[DFT (PBEsol)] rock-salt MgS: Poisson's ratio (Voigt–Reuss–Hill average) = 0.216, polycrystalline P-wave velocity = 7.530 km/s, aggregate shear-wave velocity VS = 4.531 km/s, θD from elastic constants = 576.0 K
[AM05] TiO (Pm-3m): Poisson's ratio (Voigt–Reuss–Hill average) = 0.381, polycrystalline P-wave velocity = 7.911 km/s, aggregate shear-wave velocity VS = 3.473 km/s, θD from elastic constants = 525.0 K; vs measured: TiO (phase not stated): Debye temperature 410 K
[DFT (PBEsol)] Hf2O6PbSr (#225): Poisson's ratio (Voigt–Reuss–Hill average) = 0.268, polycrystalline P-wave velocity = 5.861 km/s, aggregate shear-wave velocity VS = 3.299 km/s, θD from elastic constants = 455.5 K
[DFT (PBE)] cubic Ba2BiO6Ta: Poisson's ratio (Voigt–Reuss–Hill average) = 0.321, polycrystalline P-wave velocity = 5.027 km/s, aggregate shear-wave velocity VS = 2.580 km/s, θD from elastic constants = 339.2 K